First-principles data

| Formula | Space group | Case | Functional | Remark | Result |
|---|---|---|---|---|---|
| rutile GeO2 | P42/mnm | Pt on Ge's site, charge +1, spin 1/2, about D2h symmetry, nucleus: O with 1 Pt at 1.91 Å and 2 Ge at 1.92 Å, 1.91 Å from the atom with the most spin, mean of 2 alike | DD-PBE0 on HSE06 geometries | - | a$_{iso}$(¹⁷O) -15.2 MHz; axial component of the ¹⁷O hyperfine tensor, (A∥ − A$_{iso}$)/2 -26.4 MHz; site spin magnetisation (Voronoi-cell integration) 0.152 electrons |
| amorphous ternary oxide containing gallium and zinc in a mole ratio of 1 to 2 | - | O atom (bonded to 1 Ga and 2 Zn; 3.59 Å from the defect) at an O vacancy holding one H (charge -1; as H on metal; the missing O was bonded to 1 Ga and 3 Zn; nearest metals Zn at 1.8 Å, Zn at 1.9 Å, Zn at 1.9 Å, Ga at 2.3 Å and Zn at 3.2 Å) | HSE06 on r2SCAN geometries | such values missed their lab check; a learned potential made the glass; metals trap two of the electrons, and in HSE06 such forms are almost never as stable as charge +1; the sign means little, as η is near 1 | ¹⁷O quadrupolar coupling constant C_Q 3.87 MHz |